Within LDA, Pb1 Te1 (#194) is found to have a lowest q = 0 optical phonon frequency ν_opt (minus sign if imaginary) of 33.43 cm⁻¹. Within PBEsol, Al1 N3 Sc2 (#71) ((001) in-plane biaxial strain of -3%) is found to have a lowest q = 0 optical phonon frequency ν_opt (minus sign if imaginary) of 231.7 cm⁻¹. Cu1 Li2 Sb1 (#216) (+2% (001) biaxial strain, out-of-plane dimension fixed) was studied in PET-MAD-S 1.6+D3(BJ) (machine-learned potential), where its lowest q = 0 optical phonon frequency ν_opt (minus sign if imaginary) equals 121.2 cm⁻¹. Within Stillinger-Weber (force field), ordered Hg0.5Zn0.5Te (#115) (+3% (110) biaxial strain, out-of-plane dimension fixed) is found to have a lowest q = 0 optical phonon frequency ν_opt (minus sign if imaginary) of 67.36 cm⁻¹. Fe2 Mn1 Ni5 (#47) was studied in SevenNet-0 (machine-learned potential), where its lowest q = 0 optical phonon frequency ν_opt (minus sign if imaginary) equals 113.5 cm⁻¹. wurtzite AlP (#186) was studied in PBE, where its lowest q = 0 optical phonon frequency ν_opt (minus sign if imaginary) equals 104.0 cm⁻¹ and its average ε_∞ equals 8.202. In the lab, AlP (sphalerite, F-43m) shows an electronic permittivity of 7.5 (derived from refractive index measurements). CdHgTe2 (P3m1) was studied in PBEsol+D3, where its lowest q = 0 optical phonon frequency ν_opt (minus sign if imaginary) equals 14.24 cm⁻¹. Within PBEsol, As1 O4 Sc1 (#82) is found to have a lowest q = 0 optical phonon frequency ν_opt (minus sign if imaginary) of 63.73 cm⁻¹, an average ε_∞ of 2.438, a static refractive index n(0) averaged over directions of 1.561 and a refractive index difference n_e − n_o of 0.005.